Within rev-vdW-DF2, hexagonal AsSeCl (space group P6₃mc) is found to have a calculated Eg (direct) of 1.143 eV.
tetragonal CdTiMg₂ (space group P4/mmm) was studied in MACE-MPA-0 (machine-learned potential) (remark: not the ground state), where its C44 equals 51.58 GPa and its polycrystalline Poisson's ratio ν (Hill average) equals 0.268.
orthorhombic In₄NAs₃ (space group Pmm2) was studied in vdW-DF-cx, where its electronic density of states near the Fermi level (within about 0.4 eV) equals 0.075 states/eV per atom.
Within r2SCAN+SOC, tetragonal ordered LaRuGe₀.₅Si₀.₅ (space group P4mm) is found to have a formation energy per atom of -0.80 eV atom⁻¹.
orthorhombic ordered Sn₀.₁₂₅Ge₀.₆₂₅Si₀.₂₅ (space group Amm2) was studied in r2SCAN meta-GGA, where its a equals 4.042 Å, its b-axis lattice constant equals 8.116 Å, its c-axis lattice parameter equals 11.47 Å, its mass density equals 4.747 g/cm3 and its average nearest-neighbor distance equals 2.455 Å.
Ti4N (space group Cmmm) was studied in SCAN+rVV10, where its formation energy per atom equals -0.90 eV atom⁻¹.
Cd5STe4 (space group R3m) (+0.8% uniaxial strain along [1-100]) was studied in Stillinger-Weber (force field), where its frequency of the lowest Γ-point optical mode (negative values denote imaginary frequencies) equals 31.75 1/cm.
Within r2SCAN+SOC, rhombohedral AgK₂Rb₃Sb₂ (space group R-3m) is found to have a mh* (harmonic average over directions) of 0.956 m_0.
monoclinic PbSnAg₂Br₆ (space group Cm) was studied in HSE06 hybrid DFT, where its calculated Eg (direct) equals 3.650 eV.
tetragonal MgBa (space group P4/mmm) was studied in HISS, where its calculated E_gap equals 0.00 eV.
KNa2Au3SbAs (space group R3m) was studied in HSE06 hybrid DFT, where its atomic volume equals 25.9 Å3/atom.
Within MS0, cubic Au (space group Fm-3m) (-0.75% axial strain in the [111] direction) is found to have a resistivity–mean free path product in the basal plane of 8.211 10⁻¹⁶ Ω m², a ρ0λ along c of 8.313 10⁻¹⁶ Ω m², a strain-induced change in total energy of 0.317 meV per atom and a uniaxial stress (tension positive) of -0.725 GPa.
Within GGA-PBEsol, VPdGa (space group P-62m) is found to have an atomic volume of 14.0 Å3/atom.
rhombohedral NiPdO₂ (space group R-3m) ((0001)-plane biaxial strain: +1%) was studied in DFT-LDA, where its electronic density of states near the Fermi level (within about 0.2 eV) equals 0.622 states/eV per atom, its average vF equals 3.115 10⁵ m/s, its strain-induced change in total energy equals 1.880 meV per atom and its direction-averaged in-plane stress σip (positive for tension) equals 3.254 GPa.
Ta2GaC MAX phase (space group P63/mmc) was studied in r2SCAN meta-GGA (remark: without LO-TO splitting), where its highest optical phonon frequency at Γ equals 667 1/cm.
Within MACE-MPA-0 (machine-learned potential), orthorhombic V₂ScN₂ (space group Immm) is found to have a formation energy per atom of -1.23 eV atom⁻¹.
Within optB88-vdW, cubic AgGeSb (space group F-43m) is found to have an atomic volume of 24.9 Å3/atom.
Within LAK, orthorhombic Si₄C₃Ge (space group Pmm2) (at 6 GPa) is found to have an atomic volume of 12.1 Å3/atom.
Within r2SCAN meta-GGA, trigonal ordered Ga₀.₆₂₅Al₀.₃₇₅N (space group P3m1) is found to have an atomic volume of 11.0 Å3/atom.
Within HSE06+D3(BJ), In3AlSe6 (space group Cm) is found to have an atomic volume of 24.6 Å3/atom.
monoclinic In₃Hf₂Zn (space group P2/m) was studied in r2SCAN meta-GGA, where its atomic volume equals 20.4 Å3/atom.
Within PET-MAD-S 1.6 (machine-learned potential), monoclinic Be₄Si₃CN₈ (space group C2) is found to have an atomic volume of 8.1 Å3/atom.
Within AK13, monoclinic BiY₂SbS₆ (space group Pm) is found to have a mh* (harmonic average over directions) of 0.889 m_0.
cubic MoBaO₃ was studied in PET-MAD-S 1.6 (machine-learned potential), where its frequency of the lowest Γ-point optical mode (negative values denote imaginary frequencies) equals 144.8 1/cm.
tetragonal Au₂ScBa (space group P4/mmm) was studied in GGA-PBEsol, where its bulk elastic modulus equals 66 GPa.
Within GGA-PBEsol, trigonal ordered Mg₀.₂₅Cd₀.₇₅Se₀.₂₅Te₀.₇₅ (space group P3m1) (+0.75% axial strain in the [11-20] direction) is found to have a strain-induced change in total energy of 0.209 meV per atom and a uniaxial stress (tension positive) of 0.276 GPa.
monoclinic Ti₄Sc₂C₃ (space group C2/m) was studied in HSE06 hybrid DFT, where its bulk elastic modulus equals 117 GPa.
cubic Fe₄ZrMg (space group F-43m) was studied in GGA-PBEsol, where its electronic density of states near the Fermi level (within about 0.2 eV) equals 0.746 states/eV per atom, its spin polarization near the Fermi level equals 15.63 %, its Hill-averaged shear modulus GH equals 87.15 GPa, its aggregate Young's modulus Y (VRH) equals 221.5 GPa, its C11 equals 258.6 GPa and its C12 equals 112.1 GPa.
hexagonal W₃Nb₃Ge₂Si (space group P-62m) was studied in GGA-PBEsol, where its frequency of the lowest Γ-point optical mode (negative values denote imaginary frequencies) equals 103.5 1/cm.
L12 AgPt₃ (space group Pm-3m) ((001)-plane biaxial strain: +0.8%) was studied in DFT-LDA (remark: doubtful), where its electronic density of states near the Fermi level (within about 0.2 eV) equals 0.892 states/eV per atom.
rhombohedral ordered InTe₀.₅S₀.₅ (space group R3m) was studied in PET-MAD-S 1.6 (machine-learned potential), where its bulk elastic modulus equals 43 GPa.
Within HISS, ZnCuAg4 (space group C2/m) is found to have an atomic volume of 16.2 Å3/atom.